Calculated properties

formula, space group, system, method, remark, result
"hydroxylated α-cristobalite SiO2(101) (single silanols, 4.9 OH/nm²)", -, "band of the torsion of OH bonded to Si (one mode per cell) at the reacting site after the step O-HfCl3* + NH3 → O-HfCl2(NH2)* + HCl (earlier: HfCl4 binds at O-H and loses Cl as HCl), computational cell 1.6 nm² in area", rev-vdW-DF2, such values missed their lab check in r2SCAN+rVV10; the product may have lower forms, harmonic frequency ω 873 cm^-1
Si, -, "H_i–Sn_Si complex, charge -1, C3v symmetry, local vibrational mode: the highest of 2, mainly a stretch of Si-H", DFT-r2SCAN, "rough, as the stretch pulls hard on its neighbours", harmonic frequency ω 1389 cm^-1; vibrational wavenumber in the harmonic approximation using a cell with 64 sites and a single k point 1388 cm^-1; harmonic frequency with the defect's H replaced by D 994 cm^-1
2×1 Si0.5Ge0.5(001) with an adlayer of hydrogen everywhere but the reacting site, -, "band of the Si-Si stretch of SiH3 bonded to Si (mixed with the motion of the slab's own bonds; 2 modes per cell) at the reacting site after the step Si2H6(g) → SiH3* + SiH3* (at the two atoms of one dimer (bare Si and bare Si)), computational cell 2.5 nm² in area", DFT-PBEsol, the product may have lower forms, harmonic vibrational frequency (intensity-weighted average) 451 cm^-1
otherwise hydrogen-covered germanium (110) face, -, "band of the antisymmetric Si-H stretch of SiH3 bonded to Ge (2 modes per cell) at the reacting site after the step SiH4(g) → SiH3* + H* (at two bonded surface atoms (bare Ge and bare Ge)), computational cell 1.4 nm² in area", DFT-PBEsol, the product may have lower forms, harmonic vibrational frequency (intensity-weighted average) 2148 cm^-1
4H-SiC, P63mc, "interstitial O, 4H polytype, charge 0, Cs symmetry, local vibrational mode: the only one, an asymmetric C-O-Si stretch", DFT-r2SCAN, -, harmonic frequency ω 1264 cm^-1; harmonic wavenumber after ¹⁶O → ¹⁸O isotopic substitution of the defect's oxygen 1220 cm^-1; harmonic wavenumber for ¹²C → ¹³C isotopic substitution at a site 1.41 Å from the O atom of the defect 1249 cm^-1
"hydroxylated α-Al2O3(0001), with 15.3 bridging OH per nm²", -, "band of the Hf-O stretch of O bonded to two Al and Hf (mixed with the skeletal bend at Al bonded to six O; Al-O stretch of O bonded to two Al and Hf; one mode per cell) at the reacting site before the step O-HfCl3* + H2O → O-HfCl2(OH)* + HCl (earlier: HfCl4 binds at O-H and loses Cl as HCl), 1.4 nm² cell", DFT-PBEsol, such values missed their lab check in r2SCAN+rVV10, harmonic frequency ω 738 cm^-1
β-Si3N4, P63/m, "Mg on Si's site next to interstitial H, charge 0, Cs symmetry, local vibrational mode: the 3rd highest of 3 found about its light atoms, mostly of atoms other than the defect's H, in a phonon gap", DFT-r2SCAN, "its lab check passed, but had no case like this; may lie within the host's longitudinal optical band", harmonic frequency ω 768 cm^-1; harmonic vibrational frequency with one ¹⁴N atom 1.03 Å from the defect's H replaced by ¹⁵N 757 cm^-1
monoclinic ZrO2, -, "C_O–C_O complex, charge 0, at a 4-fold site of O and a 3-fold site of O, C1 symmetry, local vibrational mode: the only one, mainly a stretch of C-C", HSE06 at r2SCAN's lattice, "its lab check passed, but had no case like this", harmonic frequency ω 1394 cm^-1